Calculated properties

revTPSS run on Sb1 Se2 in Pa-3, #205 (remark: doubtful: it includes the strain energy of another functional's geometry) finished: enthalpy of formation = -0.02 eV atom⁻¹
r²SCAN run on Nb2 O8 Pb3 in R-3m, #166 finished: enthalpy of formation = -2.15 eV atom⁻¹
GGA-PBEsol run on Fe5 Ni7 in Cmmm, #65 finished: enthalpy of formation = -0.02 eV atom⁻¹
HSE run on CuMoSe4 in P-1 finished: enthalpy of formation = -0.18 eV atom⁻¹
PET-MAD-S 1.6 (machine-learned potential) run on Cd3 Se1 Te2 in I-4m2, #119 finished: enthalpy of formation = -0.63 eV atom⁻¹
BEEF-vdW run on Hf1 Pd10 V1 in C2/m, #12 (remark: doubtful) finished: enthalpy of formation = -0.39 eV atom⁻¹
PET-MAD-S 1.6 (machine-learned potential) run on Au1 Sr4 Zn3 in Pmm2, #25 finished: enthalpy of formation = -0.37 eV atom⁻¹
LAK run on TlNaZn3O4 in Cm (remark: doubtful: it includes the strain energy of another functional's geometry) finished: enthalpy of formation = -1.53 eV atom⁻¹
r²SCAN run on Mg5 S4 Sn1 Te2 in P3m1, #156 finished: enthalpy of formation = -1.14 eV atom⁻¹
mBEEF run on Pb4Zn2N2AsP in Pm (remark: doubtful: it includes the strain energy of another functional's geometry) finished: enthalpy of formation = 0.19 eV atom⁻¹
mBEEF run on La4 Sb1 Se2 Si1 in Imma, #74 (remark: doubtful: it includes the strain energy of another functional's geometry) finished: enthalpy of formation = -1.61 eV atom⁻¹
MS2 run on C2 Si1 Zr1 in Pmm2, #25 finished: enthalpy of formation = 0.45 eV atom⁻¹
RPA@r2SCAN run on Al3 Fe2 in I4/mmm, #139 finished: enthalpy of formation = -0.28 eV atom⁻¹
SevenNet-l3i5 (machine-learned potential) run on Al3 Co4 Ti2 in P-3m1, #164 finished: enthalpy of formation = -0.62 eV atom⁻¹
HSE run on ZrV5Cr2 in I4/mmm finished: enthalpy of formation = 0.50 eV atom⁻¹
r²SCAN run on Co1 Fe4 Sn4 in I4/m, #87 finished: enthalpy of formation = 0.19 eV atom⁻¹
SevenNet-l3i5 (machine-learned potential) run on Hf1 O6 Sn1 Zn2 in R3, #146 finished: enthalpy of formation = -2.08 eV atom⁻¹
MACE-MPA-0 (machine-learned potential) run on Hf8CoPd3 in P4/mmm finished: enthalpy of formation = -0.46 eV atom⁻¹
BEEF-vdW run on In2 Ir1 in Fm-3m, #225 finished: enthalpy of formation = -0.13 eV atom⁻¹
WC run on benitoite-type BaSi4O9 (remark: doubtful: it includes the strain energy of another functional's geometry) finished: enthalpy of formation = -2.87 eV atom⁻¹
RPA@r2SCAN run on KSbSeTe in R3m finished: enthalpy of formation = -0.66 eV atom⁻¹
r²SCAN run on Cu2 Ge1 S3 Te1 Zn1 in P1, #1, ordered P1 structure with 42% unlike-atom pairs finished: enthalpy of formation = -0.44 eV atom⁻¹
r2SCAN+SOC run on As2 La4 Sb1 Te1 in P2/m, #10 finished: enthalpy of formation = -1.81 eV atom⁻¹
PET-MAD-S 1.6 (machine-learned potential) run on Ge2 Pb1 Pt2 in P6_3/mmc, #194 finished: enthalpy of formation = -0.37 eV atom⁻¹
GGA-PBEsol run on Co1 Mn1 Ni2 Pt2 in P2/m, #10 finished: enthalpy of formation = -0.07 eV atom⁻¹
GGA-PBEsol run on Ni1 V1 in Pm-3m, #221 finished: enthalpy of formation = 0.02 eV atom⁻¹
HSE run on Ac1 Bi2 Li3 in P-3m1, #164 finished: enthalpy of formation = -0.88 eV atom⁻¹
LDA run on Ir2AuCu21 in P2/m (remark: doubtful: it includes the strain energy of another functional's geometry) finished: enthalpy of formation = 0.08 eV atom⁻¹
MACE-MPA-0 (machine-learned potential) run on Bi4 S2 Se1 in R-3m, #166 (remark: doubtful: it includes the strain energy of another functional's geometry) finished: enthalpy of formation = -0.25 eV atom⁻¹
OFR2 run on Y5 Zn3 in P6_3/mcm, #193 (remark: doubtful: it includes the strain energy of another functional's geometry) finished: enthalpy of formation = -0.20 eV atom⁻¹
r²SCAN run on Ca1 O8 Sr3 Zn4 in Pm, #6 finished: enthalpy of formation = -2.36 eV atom⁻¹
rev-vdW-DF2 run on C18H10Cl2Bi2 in P2_1/c, #14 (remark: doubtful: it includes the strain energy of another functional's geometry) finished: enthalpy of formation = 0.15 eV atom⁻¹